transition-state theory on HSE06-D3(BJ)//r2SCAN+rVV10 gives the reaction Mo(cht)(CO)2* + H2 → Mo(cht)(CO)(H2)* + CO on Mo(cht)(CO)2* on a-Si3N4 (4.3 NH2 and 4.3 NH per nm²), formed via Mo(cht)(CO)3 → Mo(cht)(CO)2* + CO (1.16 nm² surface unit cell, gas-phase pressure of 10 Pa) (remark: not checked against measurements; its edge-sharing tetrahedra may be unusually reactive; one patch of a glass that a learned potential made; the slab has a lower form; with estimated vibrations) a log₁₀ of the net reaction rate per surface site (s⁻¹) at 150 °C, side reactions ignored of -20.3, a log₁₀ of the net reaction rate per surface site (s⁻¹) at 250 °C, side reactions ignored of -15.7, a log₁₀ of the net reaction rate per surface site (s⁻¹) at 350 °C, side reactions ignored of -12.6 and a log₁₀ of the net reaction rate per surface site (s⁻¹) at 450 °C, side reactions ignored of -10.4.

transition-state theory on HSE06-D3(BJ)//r2SCAN+rVV10 predicts that the reaction [C4H10O2Si]H* + HfCp(NMe2)3 → [C4H10O2Si]Hf(C5H5)(NMe2)2* + HNMe2 (HfCp(NMe2)3 = (cyclopentadienyl)tris(dimethylamido)hafnium) at a full inhibitor layer of butyltrihydroxysilane (bound by Si(nBu)(OH)3 + H* → SiC4H11O2* + H2O; 2.8 per nm²), less one molecule per cell, on amorphous SiO2 with 4.1 OH per nm² (1.45 nm² cell, gas at 10 Pa) (remark: not checked against measurements; one patch of a glass that a learned potential made; the slab has a lower form; with estimated vibrations) has a log₁₀ of the net reaction rate per surface site (s⁻¹) at 150 °C, side reactions ignored of 4.1, a log₁₀ of the net reaction rate per surface site (s⁻¹) at 250 °C, side reactions ignored of 4.1 and a log₁₀ of the net reaction rate per surface site (s⁻¹) at 350 °C, side reactions ignored of 4.0.

transition-state theory on r2SCAN+rVV10 predicts that the reaction O-H* + Hf(OiPr)4 → O-Hf(OiPr)3* + iPrOH (Hf(OiPr)4 = tetraisopropoxohafnium) on amorphous MoO3 with 4.1 OH/nm² (model of the native oxide on Mo) (1.46 nm² surface unit cell, gas-phase pressure of 10 Pa) (remark: this method missed its lab check on sticking probabilities; an upper limit; includes a rearrangement of the surface; no saddle was found; one patch of a glass that a learned potential made; with estimated vibrations) has a log₁₀ of the net reaction rate per surface site (s⁻¹) at 150 °C, side reactions ignored of 4.1, a log₁₀ of the net reaction rate per surface site (s⁻¹) at 250 °C, side reactions ignored of 4.1, a log₁₀ of the net reaction rate per surface site (s⁻¹) at 350 °C, side reactions ignored of 4.0 and a log₁₀ of the net reaction rate per surface site (s⁻¹) at 450 °C, side reactions ignored of 3.9.

transition-state theory on r2SCAN+rVV10 gives the reaction HfCp(NMe2)3 → Hf(C5H5)(NMe2)2* + NMe2* (HfCp(NMe2)3 = (cyclopentadienyl)tris(dimethylamido)hafnium) at a full inhibitor layer of N,N-dimethylaniline (bound by PhNMe2 → C8H10N* + ½ H2; 2.0 per nm²) on pristine W(110) (1.48 nm² surface unit cell, gas-phase pressure of 10 Pa) (remark: not checked against measurements; from a constrained structure, not a true saddle; the final products' energy is unknown; with estimated vibrations) a log₁₀ of the net reaction rate per surface site (s⁻¹) at 150 °C, side reactions ignored of -75.7, a log₁₀ of the net reaction rate per surface site (s⁻¹) at 250 °C, side reactions ignored of -62.6 and a log₁₀ of the net reaction rate per surface site (s⁻¹) at 350 °C, side reactions ignored of -53.7.

transition-state theory on HSE06-D3(BJ)//r2SCAN+rVV10 gives the reaction O-H* + InMe3 → O-InMe2* + CH4 (InMe3 = trimethylindium) on amorphous Al2O3 surface bearing 7.2 OH groups per nm² (1.11 nm² surface unit cell, gas-phase pressure of 10 Pa) (remark: r2SCAN+rVV10 missed its lab check on sticking probabilities; includes a surface proton's move; one patch of a glass that a learned potential made; the slab has a lower form; with estimated vibrations) a log₁₀ of the net reaction rate per surface site (s⁻¹) at 150 °C, side reactions ignored of 4.3, a log₁₀ of the net reaction rate per surface site (s⁻¹) at 250 °C, side reactions ignored of 4.3, a log₁₀ of the net reaction rate per surface site (s⁻¹) at 350 °C, side reactions ignored of 4.2 and a log₁₀ of the net reaction rate per surface site (s⁻¹) at 450 °C, side reactions ignored of 4.1.

transition-state theory on optB88-vdW//r2SCAN+rVV10 predicts that the reaction [C4H9S]* + MoO2Cl2 → Cl* + [C4H9S]MoO2Cl at a full inhibitor layer of butanethiol (bound by BuSH + OH* → C4H9S* + H2O; 3.1 per nm²), less one molecule per cell, on amorphous Ta2O5 with 4.7 OH per nm² (1.27 nm² cell, gas at 10 Pa) (remark: not checked against measurements; one patch of a glass that a learned potential made; the slab has a lower form; with estimated vibrations) has a log₁₀ of the net reaction rate per surface site (s⁻¹) at 250 °C, side reactions ignored of 4.1, a log₁₀ of the net reaction rate per surface site (s⁻¹) at 400 °C, side reactions ignored of 3.6 and a log₁₀ of the net reaction rate per surface site (s⁻¹) at 550 °C, side reactions ignored of 2.9.

transition-state theory on optB88-vdW//r2SCAN+rVV10 gives the reaction C7H5O* + H2O → benzaldehyde + OH* at a full inhibitor layer of benzaldehyde (bound by benzaldehyde → C7H5O* + ½ H2; 2.5 per nm²) on bare Ru(0001) (1.57 nm² cell, gas at 10 Pa) (remark: r2SCAN+rVV10 missed its lab check on layers' densities and losses; includes a rearrangement of the surface; the loss may only thin the layer; with estimated vibrations) a log₁₀ of the net reaction rate per surface site (s⁻¹) at 150 °C, side reactions ignored of -17.3, a log₁₀ of the net reaction rate per surface site (s⁻¹) at 250 °C, side reactions ignored of -12.5, a log₁₀ of the net reaction rate per surface site (s⁻¹) at 350 °C, side reactions ignored of -9.3 and a log₁₀ of the net reaction rate per surface site (s⁻¹) at 450 °C, side reactions ignored of -7.0.

transition-state theory on r2SCAN+rVV10 gives the reaction [C4H9S]* + MoCp2H2 → H* + [C4H9S]MoH(C5H5)2* (MoCp2H2 = bis(cyclopentadienyl)dihydridomolybdenum) at a full inhibitor layer of butanethiol (bound by BuSH → C4H9S* + ½ H2; 5.9 per nm²), less one molecule per cell, on pristine Mo(110) (1.54 nm² surface unit cell, gas-phase pressure of 10 Pa) (remark: not checked against measurements; from a constrained structure, not a true saddle; the product can fall back, so it assumes a further step that takes 1 s; the top may be a constrained point on the way into the layer; with estimated vibrations) a log₁₀ of the net reaction rate per surface site (s⁻¹) at 150 °C, side reactions ignored of -9.0, a log₁₀ of the net reaction rate per surface site (s⁻¹) at 250 °C, side reactions ignored of -9.6 and a log₁₀ of the net reaction rate per surface site (s⁻¹) at 350 °C, side reactions ignored of -10.3.

transition-state theory on rev-vdW-DF2//r2SCAN+rVV10 gives the reaction O-H* + MoO2Cl2 → O-MoO2Cl* + HCl at a full inhibitor layer of acetylacetone (enol) (bound by Hacac + OH* → C5H7O2* + H2O; 3.3 per nm²) on amorphous HfO2 with 6.7 OH per nm² (1.19 nm² cell, gas at 10 Pa) (remark: not checked against measurements; from a constrained structure, not a true saddle; one patch of a glass that a learned potential made; with estimated vibrations) a log₁₀ of the net reaction rate per surface site (s⁻¹) at 250 °C, side reactions ignored of -5.5, a log₁₀ of the net reaction rate per surface site (s⁻¹) at 400 °C, side reactions ignored of -4.5 and a log₁₀ of the net reaction rate per surface site (s⁻¹) at 550 °C, side reactions ignored of -3.8.

transition-state theory on optB88-vdW//r2SCAN+rVV10 gives the reaction O-[C3H9Si]* + Hf(NMe2)4 → O-Hf(NMe2)3* + [C3H9Si]NMe2 (Hf(NMe2)4 = tetrakis(dimethylamido)hafnium) at a full inhibitor layer of (dimethylamino)trimethylsilane (bound by SiMe3(NMe2) + H* → SiC3H9* + C2H7N; 2.5 per nm²), less one molecule per cell, on amorphous-like RuO2 layer on Ru(0001) with 3.8 surface OH per nm² (modelling Ru's native oxide) (1.57 nm² surface unit cell, gas-phase pressure of 10 Pa) (remark: not checked against measurements; from a constrained structure, not a true saddle; its electronic state is in doubt; one patch of a glass that a learned potential made; other bonds change too; the top may be a constrained point on the way into the layer; with estimated vibrations) a log₁₀ of the net reaction rate per surface site (s⁻¹) at 150 °C, side reactions ignored of -22.6, a log₁₀ of the net reaction rate per surface site (s⁻¹) at 250 °C, side reactions ignored of -19.2 and a log₁₀ of the net reaction rate per surface site (s⁻¹) at 350 °C, side reactions ignored of -17.0.

transition-state theory on optB88-vdW//r2SCAN+rVV10 predicts that the reaction PCl3 → PCl2* + Cl* on bare Si(100), with buckled dimers (p(2×2)) (1.18 nm² cell, gas at 10 Pa) (remark: r2SCAN+rVV10 missed its lab check on sticking probabilities; an upper limit; no saddle was found) has a log₁₀ of the net reaction rate per surface site (s⁻¹) at 150 °C, side reactions ignored of 4.3, a log₁₀ of the net reaction rate per surface site (s⁻¹) at 250 °C, side reactions ignored of 4.3, a log₁₀ of the net reaction rate per surface site (s⁻¹) at 350 °C, side reactions ignored of 4.3 and a log₁₀ of the net reaction rate per surface site (s⁻¹) at 450 °C, side reactions ignored of 4.2.

transition-state theory on rev-vdW-DF2//r2SCAN+rVV10 gives the reaction O-H* + Mo(NtBu)2(NMe2)2 → O-Mo(NtBu)(NHtBu)(NMe2)2* (Mo(NtBu)2(NMe2)2 = bis(tert-butylimido)bis(dimethylamido)molybdenum) on Cu2O(100) with bridging OH at an areal density of 5.6/nm², standing in for copper's native oxide (1.43 nm² surface unit cell, gas-phase pressure of 10 Pa) (remark: this method missed its lab check on sticking probabilities; a higher saddle may lie on the way; an unconfirmed saddle; from a constrained structure, not a true saddle; the product can fall back, so it assumes a further step that takes 1 s; with estimated vibrations) a log₁₀ of the net reaction rate per surface site (s⁻¹) at 150 °C, side reactions ignored of -5.0, a log₁₀ of the net reaction rate per surface site (s⁻¹) at 250 °C, side reactions ignored of -7.7, a log₁₀ of the net reaction rate per surface site (s⁻¹) at 350 °C, side reactions ignored of -9.5 and a log₁₀ of the net reaction rate per surface site (s⁻¹) at 450 °C, side reactions ignored of -10.9.

transition-state theory on HSE06-D3(BJ)//r2SCAN+rVV10 gives the reaction C5H7O2* + H2O → Hacac + OH* at a full inhibitor layer of acetylacetone (enol) (bound by Hacac + OH* → C5H7O2* + H2O; 2.0 per nm²) on amorphous TiO2 with 4.1 OH per nm² (1.46 nm² cell, gas at 10 Pa) (remark: r2SCAN+rVV10 missed its lab check on layers' densities and losses; one patch of a glass that a learned potential made; the loss may only thin the layer) a log₁₀ of the net reaction rate per surface site (s⁻¹) at 150 °C, side reactions ignored of -2.6, a log₁₀ of the net reaction rate per surface site (s⁻¹) at 250 °C, side reactions ignored of -0.9, a log₁₀ of the net reaction rate per surface site (s⁻¹) at 350 °C, side reactions ignored of -0.2 and a log₁₀ of the net reaction rate per surface site (s⁻¹) at 450 °C, side reactions ignored of 0.0.

transition-state theory on rev-vdW-DF2//r2SCAN+rVV10 predicts that the reaction Hf(NMe2)4 → C8H23HfN4* + H* (by C-H scission; Hf(NMe2)4 = tetrakis(dimethylamido)hafnium) at a full inhibitor layer of trichloro(propyl)silane (bound by Si(nPr)Cl3 → SiC3H7Cl2* + Cl*; 2.0 per nm²) on pristine Cu(111) (1.48 nm² surface unit cell, gas-phase pressure of 10 Pa) (remark: not checked against measurements; an unconfirmed saddle; assumes that the H is carried off; the inhibitors move aside, over an unknown barrier; with estimated vibrations) has a log₁₀ of the net reaction rate per surface site (s⁻¹) at 150 °C, side reactions ignored of -3.3, a log₁₀ of the net reaction rate per surface site (s⁻¹) at 250 °C, side reactions ignored of -3.7 and a log₁₀ of the net reaction rate per surface site (s⁻¹) at 350 °C, side reactions ignored of -3.9.

transition-state theory on rev-vdW-DF2//r2SCAN+rVV10 predicts that the reaction Mo(cht)(CO)3 → C10H7MoO3* + H* (by C-H scission, on the surface's metal atoms; Mo(cht)(CO)3 = tricarbonyl(cycloheptatriene)molybdenum) on bare TiN(100) slab (1.16 nm² surface unit cell, gas-phase pressure of 10 Pa) (remark: this method missed its lab check on sticking probabilities; assumes that the H is carried off; the adsorbed molecule has a nearly broken bond; with estimated vibrations) has a log₁₀ of the net reaction rate per surface site (s⁻¹) at 150 °C, side reactions ignored of -7.1, a log₁₀ of the net reaction rate per surface site (s⁻¹) at 250 °C, side reactions ignored of -3.4, a log₁₀ of the net reaction rate per surface site (s⁻¹) at 350 °C, side reactions ignored of -1.5 and a log₁₀ of the net reaction rate per surface site (s⁻¹) at 450 °C, side reactions ignored of -1.6.

transition-state theory on optB88-vdW//r2SCAN+rVV10 gives the reaction MoO2Cl2 → MoO2Cl* + Cl* at a full inhibitor layer of butanethiol (bound by BuSH + OH* → C4H9S* + H2O; 5.2 per nm²) on amorphous InGaZnO4 surface bearing 6.9 OH groups per nm² (1.16 nm² surface unit cell, gas-phase pressure of 10 Pa) (remark: not checked against measurements; an unconfirmed saddle; one patch of a glass that a learned potential made; the product can fall back, so it assumes a further step that takes 1 s; the slab has a lower form; with estimated vibrations) a log₁₀ of the net reaction rate per surface site (s⁻¹) at 250 °C, side reactions ignored of -14.3, a log₁₀ of the net reaction rate per surface site (s⁻¹) at 400 °C, side reactions ignored of -14.0 and a log₁₀ of the net reaction rate per surface site (s⁻¹) at 550 °C, side reactions ignored of -13.8.